DFT results

| compound | space group | system | functional | result |
|---|---|---|---|---|
| Ni2AgAl4 | R-3m, #166 | - | SOGGA | DOS within ~0.2 eV of EF 0.428 states/eV per atom |
| RhIn2 | Fm-3m, #225 | - | DFT-LDA | DOS within ~0.2 eV of EF 0.525 states/eV per atom; Fermi-surface average of vF 8.312 10⁵ m/s |
| HfNbGaC | Pm, #6 | cell parameters taken from TaNbGaC | GGA-PBEsol | DOS within ~0.2 eV of EF 0.365 states/eV per atom |
| U2NiZnSn2 | P-6m2, #187 | +1% (0001) biaxial strain | HSE | DOS within ~0.2 eV of EF 0.568 states/eV per atom; spin polarization near the Fermi level 18.90 % |